Computed values

The O atom (of those within 4 Å) whose 1s level changes most at an O vacancy (charge 0) in low-density amorphous InGaZnO4 (5.53 g/cm³) was studied in r2SCAN with a full core hole (remark: such values missed their lab check; a learned potential made the glass; some sites may ionize in a larger cell; some sites include a lasting rearrangement of the glass), where its shift of the onset of the O K-edge absorption (relative to the same atom without the defect, mean over 16 sites) equals -0.26 eV, its shift of the onset of the O K-edge absorption (relative to the same atom without the defect, lowest of 16 sites) equals -1.11 eV, its shift of the onset of the O K-edge absorption (relative to the same atom without the defect, highest of 16 sites) equals 0.66 eV, its scatter (1σ) of the shift of the onset of the O K-edge absorption (over 16 sites) equals 0.38 eV, its shift of the onset of the O K-edge absorption (relative to the same atom without the defect, mean over the 3 sites where it's bonded to 2 Ga and 1 Zn) equals -0.22 eV and its shift of the onset of the O K-edge absorption (relative to the same atom without the defect, mean over the 5 sites where it's bonded to 1 In, 1 Ga and 1 Zn) equals -0.19 eV.